{"formula": "amorphous HfO2 with 6.7 OH per nm²", "case": "intact adsorbed TiF4, coverage 0.84 per nm²", "xc": "r²SCAN on r²SCAN+rVV10 geometries", "remark": "one small patch, and a learned potential made the glass; partly dissociated, with a bond stretched by over 18%; a bond of the surface opens", "ΔVL on adsorption with respect to the adsorbate-free substrate [eV]": 0.87}